With r²SCAN+U, we obtain for monoclinic MnNi15Ba16O32 (P2/m, no. 10) (remark: the magnetic order is undecided) a maximum local moment m_max of 2.58 μ_B, a saturation magnetisation μ_0M_s of 0.03 T and an E(lowest non-FM order) − E(FM) of 0.0 meV per magnetic atom.

Calculations on monoclinic Zn5Ta17 (P2/m, no. 10) with DFT (r2SCAN) yield a mean atomic volume of 17.3 Å³ per atom.